Simulation summary

Crystal, Symmetry, Case, Method, Remark, Result
Hf3 O1 Zr6, #36, Zn interstitial defect (Zn_i), r²SCAN, -, binding energy of one added Zn atom -1.82 eV; voltage for one added Zn atom -0.91 V; volume that one added Zn atom takes up 18.5 Å³; change of the cell's net moment with one Zn atom added 0.00 μB
Sc3TiN4, Cmmm, interstitial Zn, r²SCAN, -, binding energy of one added Zn atom -6.32 eV; voltage for one added Zn atom -3.16 V; volume that one added Zn atom takes up 20.8 Å³; change of the cell's net moment with one Zn atom added 0.00 μB
rutile (titanium dioxide), -, Zn interstitial defect (Zn_i), r²SCAN, may include the filling of a band, binding energy of one added Zn atom -1.62 eV; voltage for one added Zn atom -0.81 V
L10 CoPt, P4/mmm, interstitial Zn, r²SCAN, with the framework broken, binding energy of one added Zn atom -1.38 eV
Cu8 Si1, #139, Zn interstitial defect (Zn_i), r²SCAN, "with one Cu atom pushed out of its site, with the framework broken", binding energy of one added Zn atom -2.18 eV
bixbyite In2O3, Ia-3, interstitial Zn, r²SCAN, -, binding energy of one added Zn atom -2.70 eV; voltage for one added Zn atom -1.35 V; volume that one added Zn atom takes up 17.0 Å³; change of the cell's net moment with one Zn atom added 0.00 μB
Ge2 Hf3, #127, Zn interstitial defect (Zn_i), r²SCAN, -, binding energy of one added Zn atom -1.57 eV; voltage for one added Zn atom -0.78 V; volume that one added Zn atom takes up 13.9 Å³; change of the cell's net moment with one Zn atom added 0.00 μB
C2 Hf3 N1, #164, Zn interstitial defect (Zn_i), r²SCAN, -, binding energy of one added Zn atom -7.25 eV; voltage for one added Zn atom -3.62 V; volume that one added Zn atom takes up 16.8 Å³; change of the cell's net moment with one Zn atom added 0.00 μB
Al2 Fe3 Si3, #2, Zn interstitial defect (Zn_i), r²SCAN, -, binding energy of one added Zn atom -2.71 eV; voltage for one added Zn atom -1.36 V; volume that one added Zn atom takes up 15.5 Å³; change of the cell's net moment with one Zn atom added 0.00 μB
Hg3 Se4 Zn1, #121, native Zn interstitial (Zn_i), r2SCAN+rVV10, with the framework broken, binding energy of one added Zn atom -0.92 eV
Al3 C5 Hf3, #194, Zn interstitial defect (Zn_i), r²SCAN, -, binding energy of one added Zn atom -5.51 eV; voltage for one added Zn atom -2.75 V; volume that one added Zn atom takes up 13.5 Å³; change of the cell's net moment with one Zn atom added 0.00 μB